Simulation summary

harmonic transition-state theory on optB88-vdW//rev-vdW-DF2 run on *HCOOH → *HCOO + *H on C2H5*-precovered Ru(10-15), 5.9 C2H5* nm⁻², periodic surface cell of 1.35 square nanometres (remark: the same calculation in rev-vdW-DF2 missed its lab check on clean surfaces' barriers; the layer has a lower arrangement that the search missed; the layer rearranges into a higher form than its reference, and a lower one may exist; the search may have missed a lower arrangement of the layer; any barrier to entering the layer is left out) finished: common logarithm of the reaction probability per surface collision from the gas phase at 300 °C, layer blocking not included = -0.8
harmonic transition-state theory on rev-vdW-DF2 run on reaction Rh(acac)(cod)* → Rh(cyclo[CH2CH2CHCHCH2CHCHCH])(acac)* + H* on Rh(111) precovered with 5.7 CO per nm², 1.57 nm² cell, acac: acetylacetonate, cod: 1,5-cyclooctadiene (remark: this method missed its lab check on clean surfaces' barriers; any barrier to entering the layer is left out; may be too fast, as any rise to the separated fragments isn't counted) finished: common logarithm of the reaction probability per surface collision from the gas phase at 300 °C, layer blocking not included = 0.0
harmonic transition-state theory on r2SCAN+rVV10//rev-vdW-DF2 run on the reaction SiH3Cl* → SiH3* + Cl* on Ni-terminated δ-Ni2Si(100) (axes b < a < c) precovered with 2.9 CH2CHCH2 per nm², 1.05 nm² cell (remark: the same calculation in rev-vdW-DF2 missed its lab check on clean surfaces' barriers; the barrier may be too high, as the path starts above the reactants' lowest state; the layer rearranges into a higher form than its reference, and a lower one may exist; the barrier may be too low, as DFT didn't follow the whole path) finished: common logarithm of the reaction probability per surface collision from the gas phase at 300 °C, layer blocking not included = -1.6
harmonic transition-state theory on RPBE//rev-vdW-DF2 run on reaction Ti(N(CH3)2)3(Cp)* → Ti(cyclo[CCHCHCHCH])(N(CH3)2)3* + H* on Si-terminated C54-TiSi2(111) finished: log10 of the reactive sticking probability at 300 °C = -23.6
harmonic transition-state theory on optB88-vdW//rev-vdW-DF2 run on H loss from adsorbed SiH3CH3 to give SiH2CH3* and H* on the Co/Si termination of CoSi(100) after preadsorption of 3.4 CH2CHCH2/nm², periodic surface cell of 1.17 square nanometres (remark: the same calculation in rev-vdW-DF2 missed its lab check on clean surfaces' barriers; the barrier may be too high, as the path starts above the reactants' lowest state; the layer rearranges into a higher form than its reference, and a lower one may exist) finished: common logarithm of the reaction probability per surface collision from the gas phase at 300 °C, layer blocking not included = -1.6
harmonic transition-state theory on RPBE//rev-vdW-DF2 run on the reaction chd* → cyclo[CH2CHCHCHCHCH]* + H* on Mo(110) precovered with 2.3 (EtCp) per nm², 1.75 nm² cell, chd: 1,3-cyclohexadiene (remark: any barrier to entering the layer is left out; may be too fast, as any rise to the separated fragments isn't counted) finished: common logarithm of the reaction probability per surface collision from the gas phase at 300 °C, layer blocking not included = -18.3
harmonic transition-state theory on RPBE//rev-vdW-DF2 run on reaction Cu(hfac)(vtms)* → Cu(CF3C(O)CC(CF3)O)(vtms)* + H* on Al-terminated θ-CuAl2(001) precovered with 13.7 H per nm², 1.83 nm² cell, hfac: hexafluoroacetylacetonate, vtms: vinyltrimethylsilane, SiC5H12 (remark: the barrier may be far too high, as the path may not begin at the reactant's lowest pose; the surface itself rearranges; the layer rearranges into a higher form than its reference, and a lower one may exist; may include a further rebuilding of the surface; may be too fast, as any rise to the separated fragments isn't counted) finished: common logarithm of the reaction probability per surface collision from the gas phase at 300 °C, layer blocking not included = -35.0
harmonic transition-state theory on rev-vdW-DF2 run on the reaction IrCp(CO)2* → Ir(cyclo[CCHCHCHCH])(CO)2* + H* on Ir(111) precovered with 5.6 CO per nm², 1.61 nm² cell (remark: this method missed its lab check on clean surfaces' barriers; may be too fast, as any rise to the separated fragments isn't counted) finished: common logarithm of the reaction probability per surface collision from the gas phase at 300 °C, layer blocking not included = 0.0
harmonic transition-state theory on rev-vdW-DF2 run on the reaction AlH(CH3)2* → Al(CH3)2* + H* on Al/Ni-terminated NiAl(110) precovered with 2.4 (Cp) per nm², 1.64 nm² cell (remark: this method missed its lab check on clean surfaces' barriers; the layer rearranges into a higher form than its reference, and a lower one may exist; the search may have missed a lower arrangement of the layer; any barrier to entering the layer is left out) finished: common logarithm of the reaction probability per surface collision from the gas phase at 300 °C, layer blocking not included = 0.0
harmonic transition-state theory on rev-vdW-DF2 run on the reaction AlH3(N(CH3)3)* → AlH2(N(CH3)3)* + H* on Al-terminated γ-TiAl(110) precovered with 6.6 I per nm², 1.37 nm² cell (remark: this method missed its lab check on clean surfaces' barriers; the surface itself rearranges; the layer rearranges into a higher form than its reference, and a lower one may exist; may include a further rebuilding of the surface; any barrier to entering the layer is left out; no saddle was found on the path; may be too fast, as any rise to the separated fragments isn't counted) finished: common logarithm of the reaction probability per surface collision from the gas phase at 300 °C, layer blocking not included = 0.0
harmonic transition-state theory on RPBE//rev-vdW-DF2 run on W(CH3)6* → W(CH2)(CH3)5* + H* on Cl-precovered, Si-terminated tetragonal WSi2(112) (6.4 Cl/nm²), periodic surface cell of 1.24 square nanometres (remark: the layer has a lower arrangement that the search missed; the surface itself rearranges; the layer rearranges into a higher form than its reference, and a lower one may exist; may include a further rebuilding of the surface; only an estimate, as no saddle converged; may be too fast, as any rise to the separated fragments isn't counted) finished: common logarithm of the reaction probability per surface collision from the gas phase at 300 °C, layer blocking not included = -26.9
harmonic transition-state theory on rev-vdW-DF2 run on reaction SiCl4* → SiCl3* + Cl* on Si-terminated NbSi2(10-12) precovered with 6.5 CH3 per nm², periodic surface cell of 1.53 square nanometres (remark: this method missed its lab check on clean surfaces' barriers; the barrier may be too high, as the path starts above the reactants' lowest state; the surface itself rearranges; may include a further rebuilding of the surface; the barrier may be too low, as DFT didn't follow the whole path; may be too fast, as any rise to the separated fragments isn't counted) finished: common logarithm of the reaction probability per surface collision from the gas phase at 300 °C, layer blocking not included = -12.0
harmonic transition-state theory on rev-vdW-DF2 run on SiH3CH3* → CH3* + SiH3* on F-precovered, Si-terminated TaSi2(10-12) (15.7 F/nm²), periodic surface cell of 1.53 square nanometres (remark: this method missed its lab check on clean surfaces' barriers; the layer has a lower arrangement that the search missed; the barrier may be too high, as the path starts above the reactants' lowest state; the surface itself rearranges; counts from the reactant's rearranged layer; the top may be too high, as its layer is in a higher form than the reactant's; the search may have missed a lower arrangement of the layer; may include a further rebuilding of the surface) finished: common logarithm of the reaction probability per surface collision from the gas phase at 300 °C, layer blocking not included = -16.7
harmonic transition-state theory on optB88-vdW//rev-vdW-DF2 run on reaction TiI4* → TiI3* + I* on Al-terminated Al3Ti(110) precovered with 3.6 CH3CH(CH2)CH3 per nm², periodic surface cell of 1.4 square nanometres (remark: the same calculation in rev-vdW-DF2 missed its lab check on clean surfaces' barriers; any barrier to entering the layer is left out; may be too fast, as any rise to the separated fragments isn't counted) finished: common logarithm of the reaction probability per surface collision from the gas phase at 300 °C, layer blocking not included = -4.2
harmonic transition-state theory on optB88-vdW//rev-vdW-DF2 run on dissociation of adsorbed Al(CH3)2Cl into adsorbed Al(CH3)2 and Cl on Al/Ir-terminated IrAl(110) at a preadsorbed Ir coverage of 15.6 nm⁻², periodic surface cell of 1.02 square nanometres (remark: the same calculation in rev-vdW-DF2 missed its lab check on clean surfaces' barriers; the barrier may be far too high, as the path may not begin at the reactant's lowest pose; may be too fast, as any rise to the separated fragments isn't counted) finished: log10 of the reactive sticking probability at 300 °C = 0.0
harmonic transition-state theory on optB88-vdW//rev-vdW-DF2 run on reaction Co(Me-amd)2* → Co(CH3NC(CH2)NCH3)(Me-amd)* + H* on Si-terminated CoSi2(111) precovered with 5.4 CH3 per nm², 1.49 nm² cell, Me-amd: N,N'-dimethylacetamidinate (remark: the same calculation in rev-vdW-DF2 missed its lab check on clean surfaces' barriers; the surface itself rearranges; may be too fast, as any rise to the separated fragments isn't counted) finished: common logarithm of the reaction probability per surface collision from the gas phase at 300 °C, layer blocking not included = -0.1